Calculated properties

compound  system  theory  remark  ¹⁷O QCC (C_Q) [MHz]
amorphous indium gallium zinc oxide with an atomic ratio of In:Ga:Zn = 3:2:1  O atom (bonded to 2 In and 1 Ga at 1.85 to 2.17 Å), quenched structure 6, no defects  HSE06 on r²SCAN geometries  such values missed their lab check; a learned potential made the glass  5.30